When Cu$_{15}$Sn$_{4}$ in #220 is calculated with DFT-r2SCAN, the cell volume per atom is 13.8 Å³/atom.
We ran DFT-r2SCAN on B$_{4}$YZr in #47 and found that its computed energy band gap is 0.00 eV.
We ran r2SCAN+rVV10 on Y5AgTe4 in I4/m and found that its formation enthalpy is -1.30 eV per atom.
When the (20-21) surface of Ti2GaO in P63/mmc is calculated with DFT-PBEsol, the surface formation energy is 1.51 J m-2.